Calculated properties

When MoHfSi (F-43m, no. 216) (at the lattice parameters of HfCoSi) is calculated with PBEsol (remark: doubtful), the electronic DOS in a window of about ±0.2 eV centered on the Fermi energy is 0.410 states/eV per atom. We ran LDA on Ga2TeSe (P-6m2, no. 187) (+2.4% (0001) biaxial strain) (remark: without LO-TO splitting) and found that its highest phonon wavenumber at q = 0 (without LO–TO splitting) is 294 1/cm.